DFT results

compound  symmetry  system  method  remark  result
ZnPd2Y  #51  -  HSE06  -  density of states within about 0.2 eV of the Fermi energy 0.385 states/eV per atom
MgBa5  #123  -  r²SCAN  -  density of states within about 0.2 eV of the Fermi energy 1.567 states/eV per atom; shear modulus (VRH average) 4.67 GPa; Young's modulus (Voigt–Reuss–Hill average) 11.99 GPa; structural energy difference relative to the C2/m form -10.24 meV atom⁻¹; VRH Poisson's ratio 0.285; longitudinal acoustic velocity (polycrystalline average) 2.157 km s⁻¹
AgPd5  #12  -  optB88-vdW  -  density of states within about 0.2 eV of the Fermi energy 1.684 states/eV per atom
Pd3V  #221  +1% biaxial strain in the (001) plane, other dimensions held  r²SCAN-L  -  density of states within about 0.2 eV of the Fermi energy 0.982 states/eV per atom; spin polarization around the Fermi energy 69.37 %; maximum spin magnetic moment on a single atom 1.581 μB; strain energy 1.845 meV atom⁻¹; average in-plane stress (tensile positive) 3.374 GPa
AgPtF6  #148  at 4 GPa  vdW-DF-C09  doubtful: a missing or small moment may come from starting with too little spin, or none  density of states within about 0.2 eV of the Fermi energy 0.901 states/eV per atom
fluorite-type In2Au  -  +3.6% shear strain between [001] and [110]  GGA-PBEsol  doubtful: the k-mesh, or the interpolation on it, may be too coarse  density of states within about 0.2 eV of the Fermi energy 0.347 states/eV per atom; average v_F 11.27 10⁵ m/s
Mn3ZrHfGe4  #42  -  r²SCAN  -  density of states within about 0.2 eV of the Fermi energy 0.320 states/eV per atom; spin polarization around the Fermi energy 20.82 %; maximum spin magnetic moment on a single atom 2.659 μB
MoLiPO  #51  +2.4% biaxial strain in the (100) plane, other dimensions held  vdW-DF2  -  density of states within about 0.2 eV of the Fermi energy 0.663 states/eV per atom
MnZrGe  #139  +2.25% uniaxial strain along [001], other dimensions held  SCAN  -  density of states within about 0.2 eV of the Fermi energy 0.750 states/eV per atom; spin polarization around the Fermi energy -33.59 %; maximum spin magnetic moment on a single atom 2.762 μB
Ir3Cr  #194  +2.25% uniaxial strain along [0001], other dimensions held  GGA-PBEsol  -  density of states within about 0.2 eV of the Fermi energy 0.799 states/eV per atom; spin polarization around the Fermi energy 32.88 %; maximum spin magnetic moment on a single atom 0.902 μB; magnetocrystalline anisotropy per atom (positive favours an easy axis over an easy plane) -0.106 meV atom⁻¹; K_MCA (> 0 for an easy axis) -1.240 MJ/m³; orbital part of the moment on the most strongly magnetic element 0.061 μB
WBaAs3  #12  -  rMS-RPBEl  -  density of states within about 0.2 eV of the Fermi energy 0.387 states/eV per atom
SrCd2Sn2  P21/m  on the lattice of SrZn2Sn2  r²SCAN+SOC  -  density of states within about 0.2 eV of the Fermi energy 0.158 states/eV per atom
anti-ThCr2Si2-type BiGd2O2  -  +4.5% shear strain between [100] and [001]  BEEF-vdW  -  density of states within about 0.2 eV of the Fermi energy 0.145 states/eV per atom; spin polarization around the Fermi energy -13.94 %; maximum spin magnetic moment on a single atom 6.743 μB
AuNiAg2  #123  at 6 GPa  r²SCAN  doubtful: the average over energy may be far from the value at the Fermi level itself, and can even change the other way  density of states within about 0.2 eV of the Fermi energy 0.553 states/eV per atom
Ni2LuMgP2  #164  -  r²SCAN  -  density of states within about 0.2 eV of the Fermi energy 0.362 states/eV per atom; shear modulus (VRH average) 49.14 GPa; Young's modulus (Voigt–Reuss–Hill average) 128.9 GPa; second-order elastic constant C11 261.3 GPa; second-order elastic constant C12 121.2 GPa; second-order elastic constant C13 62.98 GPa
WSb2  I4/mcm  -  r²SCAN  -  density of states within about 0.2 eV of the Fermi energy 0.623 states/eV per atom; structural energy difference relative to the Pnnm form -24.41 meV atom⁻¹
Pb2Ga2KCs  #99  -  r²SCAN  doubtful: the k-mesh, or the interpolation on it, may be too coarse  density of states within about 0.2 eV of the Fermi energy 0.216 states/eV per atom
PrRbSe2  #166  -  r²SCAN  -  density of states within about 0.2 eV of the Fermi energy 0.797 states/eV per atom; average v_F 0.533 10⁵ m/s; spin polarization around the Fermi energy 100 %; maximum spin magnetic moment on a single atom 1.881 μB
TiNi7  P-6m2  on the lattice of VNi7  r²SCAN  doubtful  density of states within about 0.2 eV of the Fermi energy 1.307 states/eV per atom; spin polarization around the Fermi energy -70.67 %; shear modulus (VRH average) 81.49 GPa; Young's modulus (Voigt–Reuss–Hill average) 220.0 GPa; second-order elastic constant C11 358.5 GPa; second-order elastic constant C12 196.9 GPa
NiCuSn8  C222  -  GGA-PBEsol  -  density of states within about 0.2 eV of the Fermi energy 0.392 states/eV per atom
CdAu6As  #25  -  MS-PBEl  -  density of states within about 0.2 eV of the Fermi energy 0.276 states/eV per atom
Ga2Hf4GeC  #164  -  r²SCAN  -  density of states within about 0.2 eV of the Fermi energy 0.576 states/eV per atom
Fe3Co4Ge  P4/mmm  -  LAK  -  density of states within about 0.2 eV of the Fermi energy 0.176 states/eV per atom; spin polarization around the Fermi energy 71.14 %; maximum spin magnetic moment on a single atom 3.183 μB
Ni7Rh  #225  -1.6% biaxial strain in the (001) plane  GGA-PBEsol  -  density of states within about 0.2 eV of the Fermi energy 1.683 states/eV per atom; spin polarization around the Fermi energy -60.86 %; maximum spin magnetic moment on a single atom 0.762 μB; magnetocrystalline anisotropy per atom (positive favours an easy axis over an easy plane) -0.014 meV atom⁻¹; K_MCA (> 0 for an easy axis) -0.202 MJ/m³; orbital part of the moment on the most strongly magnetic element 0.045 μB